DFT results

the gas-phase DEA channel NbO(NH2)2 + e⁻ → NbO(NH2) + NH2⁻ was studied in ωB97M-V//ωB97X-D3(BJ) (remark: not checked against measurements), where its 0 K thermochemical limit for the reaction equals 3.86 eV. the gas-phase dissociative ionization e⁻ + InHFCl → InHCl + F⁺ + 2 e⁻ was studied in ωB97M-V//ωB97X-D3(BJ) (remark: not checked against measurements), where its 0 K thermochemical limit for the reaction equals 22.23 eV. Within PBE0-D3(BJ)//ωB97X-D3(BJ), e + LuBr3 → Br + LuBr2+ + 2e (dissociative ionization, gas phase) (remark: not checked against measurements) is found to have a 0 K thermochemical limit for the reaction of 11.40 eV. the electron-attachment-induced cleavage of vapor-phase PO2Cl into neutral POCl and the atomic oxygen anion was studied in B2GP-PLYP-D3(BJ)//ωB97X-D3(BJ) (remark: not checked against measurements), where its 0 K thermochemical limit for the reaction equals 3.43 eV. the gas-phase ion-pair formation e⁻ + TiCl3(NHtBu) → TiCl2(NHtBu)⁺ (rearranged) + Cl⁻ + e⁻ was studied in PBE0-D3(BJ)//ωB97X-D3(BJ) (remark: not checked against measurements), where its 0 K thermochemical limit for the reaction equals 7.89 eV. Within B2GP-PLYP-D3(BJ)//ωB97X-D3(BJ), the I⁻ + SiHCl2⁺ ion-pair channel of gas-phase SiHCl2I under electron impact (remark: not checked against measurements) is found to have a 0 K thermochemical limit for the reaction of 7.97 eV. the gas-phase dissociative electron attachment e⁻ + HfCl3(OSiMe3) → HfCl2(OSiMe3) + Cl⁻ was studied in ωB97M-V//ωB97X-D3(BJ) (remark: not checked against measurements), where its 0 K thermochemical limit for the reaction equals 1.74 eV. dissociative electron capture by gaseous SiFBr2I to give SiBr2I⁻ and atomic fluorine was studied in PBE0-D3(BJ)//ωB97X-D3(BJ) (remark: not checked against measurements), where its 0 K thermochemical limit for the reaction equals 2.99 eV. Within B2GP-PLYP-D3(BJ)//ωB97X-D3(BJ), the gas-phase dissociative ionization e⁻ + nacnac → CH3NC(CH3)CHC(CH3)N⁺ (rearranged) + CH3 + 2 e⁻ (parent molecule: the neutral radical of the N,N'-dimethyl-2,4-pentanediiminato ligand) (remark: not checked against measurements; spin-contaminated) is found to have a 0 K thermochemical limit for the reaction of 8.30 eV. Within r²SCAN-D4//ωB97X-D3(BJ), the gas-phase dissociative electron attachment e⁻ + Mo(PF3)3 → Mo(PF3)2⁻ + PF3 (remark: not checked against measurements) is found to have a 0 K thermochemical limit for the reaction of 0.90 eV. Within B2GP-PLYP-D3(BJ)//ωB97X-D3(BJ), the gas-phase dissociative ionization e⁻ + AlCl2(PH3) → AlCl2⁺ + PH3 + 2 e⁻ (remark: not checked against measurements) is found to have a 0 K thermochemical limit for the reaction of 8.37 eV. Within CCSD(T)//ωB97X-D3(BJ), the electron-attachment-induced cleavage of vapor-phase MoHCl into neutral MoCl and the atomic hydrogen anion (remark: not checked against measurements) is found to have a 0 K thermochemical limit for the reaction of 1.73 eV.